{"compound": "dissociation of an isolated RhH(CO)3 molecule into Rh(CO)3 and H⁻ upon capture of a free electron", "method": "CCSD(T)//ωB97X-D3(BJ)", "remark": "not checked against measurements", "reaction threshold energy from thermochemistry at 0 K [eV]": 2.36}
{"compound": "gas-phase dissociative electron attachment e⁻ + ZnEt(NCO) → Zn(NCO) + C2H5⁻", "method": "B2GP-PLYP-D3(BJ)//ωB97X-D3(BJ)", "remark": "not checked against measurements", "reaction threshold energy from thermochemistry at 0 K [eV]": 3.35}
{"compound": "gas-phase dissociative ionization e⁻ + SiMe(vinyl) → Si(vinyl)⁺ + CH3 + 2 e⁻", "method": "CCSD(T)//ωB97X-D3(BJ)", "remark": "not checked against measurements", "reaction threshold energy from thermochemistry at 0 K [eV]": 9.95}
{"compound": "gas-phase electron-impact dissociative ionization RuHCl3 + e⁻ → Cl⁺ + RuHCl2 + 2e⁻", "method": "r2SCAN-D4//ωB97X-D3(BJ)", "remark": "not checked against measurements; a ground state's spin is unsure", "reaction threshold energy from thermochemistry at 0 K [eV]": 15.68}
{"compound": "gas-phase ion-pair formation e⁻ + GaCl(OEt) → Ga(OEt)⁺ + Cl⁻ + e⁻", "method": "B2GP-PLYP-D3(BJ)//ωB97X-D3(BJ)", "remark": "not checked against measurements", "reaction threshold energy from thermochemistry at 0 K [eV]": 7.60}
{"compound": "gas-phase electron-impact dissociative ionization CFCl2Br + e⁻ → Br⁺ + CFCl2 + 2e⁻", "method": "CCSD(T)//ωB97X-D3(BJ)", "reaction threshold energy from thermochemistry at 0 K [eV]": 14.19}
{"compound": "gas-phase dissociative ionization e⁻ + AuMe(CNMe) → AuMe + CNMe⁺ + 2 e⁻", "system": "CNMe: methyl isocyanide", "method": "r2SCAN-D4//ωB97X-D3(BJ)", "remark": "not checked against measurements", "reaction threshold energy from thermochemistry at 0 K [eV]": 13.05}
{"compound": "the gas-phase dissociative electron attachment e⁻ + Si(OH)(OtBu)3 → Si(OH)(OtBu)2 + OtBu⁻", "method": "B2GP-PLYP-D3(BJ)//ωB97X-D3(BJ)", "remark": "not checked against measurements", "reaction threshold energy from thermochemistry at 0 K [eV]": 3.63}
{"compound": "gas-phase dissociative ionisation to a cation made up of loosely bound fragments (GeH2(OH) + e⁻ → GeH2⁺ + OH + 2e⁻)", "method": "CCSD(T)//ωB97X-D3(BJ)", "remark": "not checked against measurements", "reaction threshold energy from thermochemistry at 0 K [eV]": 12.04}
{"compound": "gas-phase dissociative electron attachment e⁻ + Si(O)HMe → Si(O)H + CH3⁻", "method": "ωB97M-V//ωB97X-D3(BJ)", "remark": "not checked against measurements", "reaction threshold energy from thermochemistry at 0 K [eV]": 3.57}
{"compound": "the gas-phase dissociative electron attachment e⁻ + ReO2(OMe) → ReO(OMe) + O⁻", "method": "ωB97M-V//ωB97X-D3(BJ)", "remark": "not checked against measurements", "reaction threshold energy from thermochemistry at 0 K [eV]": 5.28}
{"compound": "dissociative ionization of gas-phase ClO2F by electron impact to give ClOF⁺ + O + 2e⁻", "method": "CCSD(T)//ωB97X-D3(BJ)", "remark": "not checked against measurements", "reaction threshold energy from thermochemistry at 0 K [eV]": 13.73}